First-principles data

Within DFT-HSE06, LaCd3N3 (space group P63/m) is found to have a net magnetization of 0.00 μB/atom.
K3TlAl4Te8 (space group Cc) was studied in DFT-r2SCAN, where its net magnetization equals 0.00 μB/atom.
Within r²SCAN+rVV10, Pb(SCN)2 (lead dithiocyanate) (space group C2/m) is found to have a net magnetization of 0.00 μB/atom.
α-LiFeO2-type lithium indate was studied in DFT-r2SCAN, where its net magnetization equals 0.00 μB/atom.
PtThTe (space group I4/mmm) was studied in DFT-r2SCAN, where its net magnetization equals 0.00 μB/atom.
Within r²SCAN+rVV10, CsBOS (space group R3m) is found to have a net magnetization of 0.00 μB/atom.
VP (vanadium monophosphide) (space group P-6m2) was studied in DFT-r2SCAN, where its net magnetization equals 0.00 μB/atom.
Within r²SCAN+rVV10, Ac2O2Te (space group P-3m1) is found to have a net magnetization of 0.00 μB/atom.
ScAlB4 (space group P6/mmm) was studied in DFT-r2SCAN, where its net magnetization equals 0.00 μB/atom.
Within r²SCAN+rVV10, CsAgMgTe2 (space group I-4m2) is found to have a net magnetization of 0.00 μB/atom.
Within r²SCAN+rVV10, Na4SnSb3 (space group Pmm2) is found to have a net magnetization of 0.00 μB/atom.
Within DFT-r2SCAN, PdBi2 (space group I4/mcm) is found to have a net magnetization of 0.00 μB/atom.